{"formula": "Ta", "sg": "Im-3m", "case": "Cl trapped at a vacancy, vacancies in equilibrium, under 1 bar of Cl2, if no compound forms", "xc": "r²SCAN+rVV10 on rescaled r²SCAN geometries", "remark": "not checked against measurements", "log10 of the chlorine solubility (atoms per host atom) at 100 °C": -22.2, "log10 of the chlorine solubility (atoms per host atom) at 400 °C": -13.9, "log10 of the chlorine solubility (atoms per host atom) at 800 °C": -10.0}
{"formula": "Pd", "sg": "Fm3̄m", "case": "bound vacancy–chlorine pair, equilibrium vacancies, 1 bar Cl₂, compound formation excluded", "xc": "RPBE on rescaled r²SCAN geometries", "remark": "not checked against measurements; run without spin, though r2SCAN would give the crystal moments", "log10 of the chlorine solubility (atoms per host atom) at 100 °C": -24.4, "log10 of the chlorine solubility (atoms per host atom) at 400 °C": -14.7, "log10 of the chlorine solubility (atoms per host atom) at 800 °C": -10.2}
{"formula": "W", "sg": "Im-3m", "case": "interstitial Cl, under 1 bar of Cl2, if no compound forms", "xc": "RPBE on rescaled r²SCAN geometries", "remark": "not checked against measurements", "log10 of the chlorine solubility (atoms per host atom) at 100 °C": -117.4, "log10 of the chlorine solubility (atoms per host atom) at 400 °C": -67.1, "log10 of the chlorine solubility (atoms per host atom) at 800 °C": -43.7}